Calculated properties

- AuAg4Al (space group Cmmm), (010) surface, 6.3 Å film: GGA-PBEsol calculated E$_{gap}$ 0.00 eV
- MoN$_2$Ti (space group P6$_3$/mmc, #194), neutral antisite Ti on the Mo sublattice, pure-element reservoirs, 32-atom supercell: GGA-PBEsol defect formation enthalpy ΔH$_f$ -2.30 eV
- Ca6MoWO12 (space group R-3): HSE calculated E$_{gap}$ 4.28 eV
- Ag$_2$Al$_5$ (space group I4/mmm, #139), neutral interstitial N atom, 35-atom supercell: r2SCAN+rVV10 DOS within ~0.4 eV of E$_F$ 0.327 states/eV per atom
- CoFeNi$_2$ (space group P-3m1, #164): HSE (remark: doubtful: it includes the strain energy of another functional's geometry) formation energy from the elements 0.04 eV/atom
- CaCu4Zn2 (space group I4/mmm), (101) surface, 7.8 Å film: HSE (remark: doubtful: it includes the strain energy of another functional's geometry) surface energy γ 1.24 J/m2
- NiSc(110) surface (space group Pm-3m, #221), 13.3 Å thick film: TM calculated E$_{gap}$ 0.00 eV
- ordered PtS$_{0.8}$Se$_{0.6}$Te$_{0.6}$ (space group P1, #1), neutral antisite S on the Se sublattice (site 3 of 3), 30-atom supercell: HSE06+D3(BJ) DOS within ~0.4 eV of E$_F$ 0.155 states/eV per atom
- Al$_5$NiPt$_3$ (space group P3m1, #156), Ga on the Al site (site 4 of 5), 1 in every 20 substituted: GGA-PBEsol substitutional energy 0.45 eV
- Hf3PtCu2Zn3 (space group P31m): r2SCAN-L DOS within ~0.4 eV of E$_F$ 0.692 states/eV per atom
- V3Ni (space group Pm-3n): BLYP DOS within ~0.4 eV of E$_F$ 1.386 states/eV per atom
- C$_4$MoSiW$_2$ (space group P3m1, #156), N on the C site (next to 3 Mo and 1 W), 1 in every 16 substituted: v2-sregTM DOS within ~0.4 eV of E$_F$ 0.469 states/eV per atom
- Mo$_5$Ta$_3$Ti (space group Cm, #8): PET-OMat-S (machine-learned potential) speed of sound (shear waves, polycrystal) 2.340 km s⁻¹, θ$_D$ from elastic constants 307.7 K
- Ir$_2$NiPd(11-20) surface (space group R-3m, #166), 5.4 Å thick film: r²SCAN surface energy γ 2.59 J/m2
- ordered KTa$_{0.75}$Nb$_{0.25}$O$_3$ (space group Im-3m, #229), neutral O vacancy (next to 2 Ta), 40-atom supercell: r2SCAN+D3(BJ) (remark: doubtful: the moment doesn't fit the electron count, so bands are partly filled on this k-mesh) total spin moment per cell 1.151 μ_B, largest atomic spin magnetic moment 0.079 μ_B
- Ga$_2$S$_2$Te (space group R-3m, #166): r2SCAN-L DOS within ~0.2 eV of E$_F$ 0.234 states/eV per atom
- Ag$_2$GeHgSe$_4$(100) surface (space group I-42m, #121), 8.8 Å thick film: optPBE-vdW electron affinity (EA) 5.21 eV
- MgScZr$_2$(110) surface (space group P4mm, #99), 4.5 Å thick film: r2SCAN+SOC (remark: doubtful: it includes the strain energy of another functional's geometry) surface energy γ 1.30 J/m2
- Mg3Y4Co2 (space group P2/m): OFR2 DOS within ~0.4 eV of E$_F$ 0.908 states/eV per atom
- Al$_2$CuNb (space group P4/mmm, #123): LDA DOS within ~0.4 eV of E$_F$ 0.290 states/eV per atom
- GaMgNiSr (space group R3m, #160): r²SCAN DOS within ~0.4 eV of E$_F$ 0.578 states/eV per atom
- InMgNi$_2$(10-10) surface (space group P6$_3$/mmc, #194), 3.7 Å thick film: r2SCAN+rVV10 DOS within ~0.2 eV of E$_F$ 0.772 states/eV per atom
- S$_2$SeY$_3$ (space group P-3m1, #164), neutral Y vacancy (next to 3 S and 3 Se), 24-atom supercell: r²SCAN DOS within ~0.4 eV of E$_F$ 0.377 states/eV per atom
- AgF$_6$Te(110) surface (space group Fm-3m, #225), 9.1 Å thick film: GGA-PBEsol (remark: doubtful) work function φ 6.67 eV